First-principles data

At the r2SCAN+D4, averaged at 300 K level, Bi2ThO4Cl2 (space group I4/mmm) shows an average hole effective mass of 1.00 mₑ. According to r2SCAN meta-GGA, lanthanum ruthenium germanide (LaRuGe) (space group P4/nmm) has a V/N of 22.2 Å³ per atom. At the DD-RSH-CAM with spin-orbit coupling level, thallium bismuth chloride (TlBiCl6) (space group C2/m) shows a calculated DD-RSH-CAM E_g(min. direct) − E_g(fundamental) of 0.38 eV. At the r2SCAN meta-GGA level, strontium beryllium nitride (SrBe2N2) (space group I4/mcm) shows a density ρ of 3.75 g/cm³, an energy above the convex hull of competing phases of -122 meV atom⁻¹ and an atomisation energy per atom of 5.02 eV atom⁻¹. According to DFT (PBE), the (112) face of Sc-Zr-Al compound Sc2ZrAl (space group I4/mmm) has a workfunction of 3.77 eV. According to r2SCAN+rVV10, Ba3Al2Si2H4 (space group R-3m) has a formation energy from the elements of -0.54 eV atom⁻¹. According to r2SCAN meta-GGA, Na2SnTeO6 (space group P-31c) has a magnetization M of 0.00 μ_B/atom. At the r2SCAN meta-GGA level, Rb2ThH6 (space group P-62m) shows a magnetization M of 0.00 μ_B/atom. At the r2SCAN meta-GGA level, the (20-21) face of lanthanum iridium silicide (La2IrSi3) (space group P6/mmm) shows a surface formation energy of 1.20 J m⁻². According to r2SCAN meta-GGA, Ba3In2O5Cl2 (space group I4/mmm) has a formation energy from the elements of -2.52 eV atom⁻¹. According to r2SCAN meta-GGA, the Ni-Pb-Sn compound Ni4PbSn (space group I4/mmm) (remark: the magnetic order is undecided) has a magnetization M of 0.07 μ_B/atom. According to the learned potential PET-MAD (on structures that it relaxed and DFT didn't), tetragonal Na3SbS4 (space group P-421c) (ion: Na, by: vacancy) has a sodium vacancy migration energy E_m (machine-learning interatomic potential) of 0.00 eV and a 3D percolation barrier for sodium vacancy hopping, computed with a machine-learning force field (MLFF) of 0.14 eV. At the r2SCAN+rVV10 level, magnesium beryllium telluride (MgBeTe2) (space group I-42d) shows a magnetization M of 0.00 μ_B/atom. According to VASP (PBEsol with hybrid band edges), a solid solution of 30 mol% CuGaSe2 in CuInSe2, Zn-doped at a level of 10^20.4 cm⁻³, after growth at 900 °C with anion share 1 and Cu share 1 (remark: a lower limit) has a decimal logarithm of the solubility in atoms per cubic centimetre of 21.50. According to ΔSCF with r2SCAN, (+2, 0)%-strained hexagonal BN with the boron atoms at (-1,0) and (0,0) and the nitrogen atoms at (-1,-1) and (1,1) replaced by carbon has a triplet energy relative to the ground state of 1.27 eV. According to r2SCAN meta-GGA, SiC: 4H-SiC with 1 O added, and 2 C and 1 Si removed, in charge state +2, structure 3b013c has an energy referenced to the starting point of -3.16 eV. According to r2SCAN+rVV10, the (0001) face of lead cadmium titanium oxide (PbCd2TiO6) (space group R3) has a depth of the valence band maximum below the vacuum level in semilocal DFT of 6.19 eV and a CBM depth below vacuum (semi-local functional) of 4.67 eV. According to r2SCAN meta-GGA, the Sr-La-Al compound SrLaAl6 (space group P4/nmm) has a V/N of 23.0 Å³ per atom. According to DFT (PBE), the Cs-Ir-Pb compound CsIrPb4 (space group P4/nbm) has a magnetization M of 0.00 μ_B/atom. According to rev-vdW-DF2, ZrSBr (space group Pmmn) has a V/N of 24.1 Å³ per atom. According to r2SCAN meta-GGA, the (001) face of calcium gold silicide (Ca3Au2Si2) (space group Imm2) has a surface formation energy of 0.57 J m⁻². According to r2SCAN+rVV10, the (110) face of zirconium tin boride (Zr3SnB) (space group Pm-3m) has a workfunction of 2.72 eV. At the RPBE level, the (111) face of iridium phosphide (Ir2P) (space group Fm-3m) shows a DFT-RPBE adsorption energy E_ads of N of 1.40 eV, a DFT-RPBE adsorption energy E_ads of O of 1.42 eV and a nitrogen adsorption energy minus oxygen adsorption energy calculated with the RPBE functional of -0.02 eV. At the r2SCAN meta-GGA level, beta-AgAlO2 shows a formation energy from the elements of -2.10 eV atom⁻¹. At the r2SCAN (on a learned potential's structures, which DFT didn't relax again where its forces were small, with any size correction from that potential's own relaxations) level, tetragonal Ba2YTaO6 (ion: Cu, by: interstitial, directions: 1) shows a Cu interstitial migration barrier of 1.29 eV. At the RPBE level, Ag3Pd/Ag(111) (ε = −1%, T = 150 °C) shows a center of the d band of -3.77 eV and an energy change of the most favourable swap with the second atomic layer of -0.22 eV. According to r2SCAN meta-GGA, Zr2Os3Ir (space group Cmcm) has a V/N of 16.7 Å³ per atom. According to r2SCAN meta-GGA, URh2B2C (space group I4/mmm) has a V/N of 12.3 Å³ per atom. According to r2SCAN meta-GGA, lanthanum palladium boride (La2Pd8B) (space group Amm2) has a density ρ of 9.69 g/cm³, an energy above the convex hull of competing phases of 23 meV atom⁻¹, an atomisation energy per atom of 4.92 eV atom⁻¹ and an electronic density of states at the Fermi level N(E_F) of 0.37 per eV per atom. At the r2SCAN meta-GGA level, zinc beryllium sulfide (ZnBeS2) (space group Pmc2_1) shows an elastic shear modulus of 48 GPa and a tensile modulus of 122 GPa. According to r2SCAN meta-GGA, ScOsP (space group P-62m) has a V/N of 14.9 Å³ per atom. At the r2SCAN+rVV10 level, lanthanum aluminum telluride (La4AlTe3) (space group Pm-3m) shows a magnetization M of 0.00 μ_B/atom.